α-cristobalite SiO2(101) with 4.9 single silanols per nm², band of the bend of CH bonded to two C (mixed with the motion of the slab's own bonds; the 8th highest in wavenumber of 8 such; one mode per cell) at the reacting site after the step O-H* + SiPh(OMe)3 → O-SiPh(OMe)2* + MeOH, 1.6 nm² cell; GGA-PBEsol (remark: not checked against measurements; another conformer than in r2SCAN+rVV10; the product may have lower forms; less sure, as it couples to atoms that were held); infrared intensity (per cell, field normal to the surface) 0.8 km/mol